DFT results

Q: What does r2SCAN+rVV10 give for triclinic CrSb₂F₁₂ in P1̄?
A: The total magnetic moment per atom is 0.27 Bohr magnetons per atom.